Calculated properties

We ran r²SCAN ΔSCF on HSE06 geometries on an N atom (bonded to 1 H at 1.01 Å and 2 Si at 1.68 to 1.72 Å; 3.2 Å from the defect's centre; 5.0 Å into the amorphous Si3N4 from the other interface) at an N vacancy (charge +1; 4.2 Å into the amorphous Si3N4 from the interface) in a stack of Si(111) with an overlayer of Si3N4 (remark: atoms' shifts narrowly missed their lab check; one small model of the interface; atoms move off their sites) and found that its ΔBE (N 1s, same atom, with defect minus without) is -1.55 eV.
We ran r²SCAN+rVV10 on a free-standing (111) film of 5 cation layers cut from cubic P-43m ZrO2 (at -4.5% biaxial strain, bare, held to its symmetry) (remark: not checked against measurements; keeps its phase only while its symmetry is held) and found that its avg. cation Bader charge, cation layer no. 1 from positive polar face is 2.68 e, its avg. cation Bader charge, cation layer no. 2 from positive polar face is 2.69 e, its avg. cation Bader charge, cation layer no. 3 from positive polar face is 2.69 e, its avg. cation Bader charge, cation layer no. 4 from positive polar face is 2.69 e and its avg. cation Bader charge, cation layer no. 5 from positive polar face is 2.68 e.
We ran rev-vdW-DF2 on Si3H8(ads) → SiH3SiH2SiH2(ads) + H(ads) on Si-terminated tetragonal WSi2(112), N(CH3)2-precovered at 4.0 nm⁻² (cell cross-section 1.24 nm^2) (remark: not checked against measurements) and found that its reaction energy for separately adsorbed reactants and products is -0.62 eV.
When the band of the Ta-O stretch of OH bonded to Ta (the lower in wavenumber of 2 such; one mode per cell) at the reacting site before the step Ta-O-H* + HfCl4 → Ta-O-HfCl3* + HCl (earlier: TaCl5 binds at O-H and loses Cl as HCl, then H2O replaces the grafted group's Cl with OH, releasing HCl (four times)) on α-cristobalite SiO2(101) with a single-silanol density of 4.9 nm⁻² (supercell cross-section 1.6 nm²) is calculated with r²SCAN+rVV10 (remark: such values missed their lab check in r2SCAN+rVV10), the harmonic vibrational frequency is 599 1/cm.
When the aqueous cleavage of the Si-N bond of Si(OH)3-NHSi(OH)3 (a cluster model of silicon nitride) by H3PO4 with H3O⁺ (3 further explicit waters, etchant at 1 mol/L, its parts already together, associative path) is calculated with PBE0-D3(BJ)/SMD//B3LYP-D4 (remark: this method missed its lab check), the G_rel of the reactant complex (RC) at 25 °C, with the infinitely separated reactants set to zero is 5.6 kJ/mol, the ΔG‡(TS1) vs. separated reactants (Si–O formation, 25 °C) is 42.1 kJ/mol, the G_rel of the intermediate (adduct, 25 °C, separated reactants as reference) is -1.1 kJ/mol, the ΔG‡(TS2) with respect to the separated reactants for Si–N bond scission at 25 °C is 14.9 kJ/mol and the free energy of the product complex with respect to the isolated reactants at 25 °C is -58.9 kJ/mol.
We ran DD-r²SCAN on a complex of As at a substitutional site and the H interstitial in cubic diamond (C) (total spin moment of 1 μB in the +1 charge state and 0 μB in the 0 charge state, with a metastable structure in the +1 charge state) (remark: the pair isn't bound at some charges; such barriers missed their lab check, and real ones can be far lower) and found that its nonradiative hole capture barrier in the Marcus approximation, charge state 0 before capture is 1.43 eV.
When a surface Ir atom (bonded to 9 Ir, and to Cl and Mo of the adsorbate; 1.1 Å below the adsorbate-free surface's top heavy atom) beside reacted MoCl5 (split into Cl4Mo (on Ir and O) and Cl (on Ir)) on O-covered Ir(111) (0.25 ML, fcc sites, 2×2) (coverage 0.98 × 10¹⁴ cm⁻²) is calculated with PBEsol ΔSCF on r²SCAN+rVV10 geometries (remark: its lab check passed, but had no case like this; other products may be lower), the EB(Ir 4f7/2) (EF = 0, calibrated to one experimental line) is 60.49 eV and the Ir 4f7/2 binding energy shift relative to the substrate peak is -0.32 eV.
When a Ga atom (bonded to 1 H at 1.81 Å and 4 N at 1.97 to 2.02 Å; bonded to the added H; 4.0 Å into the GaN from the interface at the N face (000-1) of GaN) at interstitial H (charge -1; 4.7 Å into the GaN from the interface at the N face (000-1) of GaN) in a stack of GaN with Si3N4 films on its polar faces is calculated with HSE06 ΔSCF (remark: atoms' shifts narrowly missed their lab check; one small model of the interface), the ΔBE (Ga 2p, same atom, with defect minus without) is -0.70 eV.